Simulation summary

compound  space group  theory  theoretical band gap Eg [eV]
Hf3Zr  #65  HSEsol  0.00